We ran DFT (r2SCAN) on half-Heusler BiNiY and found that its magnetic moment is 0.0 μB/atom.

We ran r²SCAN+rVV10 on AuW2P3 (P-6m2, #187) and found that its magnetic moment is 0.0 μB/atom.

We ran DFT (r2SCAN) on Ru7Co (P-6m2, #187) and found that its magnetic moment is 0.0 μB/atom.

When S (I41/acd, #142) is calculated with r²SCAN+D4, the magnetic moment is 0.0 μB/atom.

We ran r²SCAN+rVV10 on InSnAs (P-3m1) and found that its magnetic moment is 0.0 μB/atom.

When Zn3Sb2P4 (I212121, #24) is calculated with r²SCAN+rVV10, the magnetic moment is 0.0 μB/atom.

We ran r²SCAN+rVV10 on PdLa2S5 (I4/mmm, #139) and found that its magnetic moment is 0.0 μB/atom.

When CoNi4 (R-3m) is calculated with DFT (r2SCAN), the magnetic moment is 1.0 μB/atom.